Calculations on a Ti atom (bonded to 4 F, and to O of the surface) of intact adsorbed TiF4 on Ru(0001)-(2×2) with 0.25 ML of O in hcp sites (surface coverage 0.99 nm⁻²) with r²SCAN+rVV10 (remark: a bond of the surface opens) yield a shortest Ti–F bond of 1.75 Å, a Ti-F bond length (max) of 1.98 Å, a Ti(adsorbate)-O(surface) bond distance of 1.87 Å and a height along the surface normal, measured from the adsorbate-free slab's topmost heavy atom of 1.5 Å.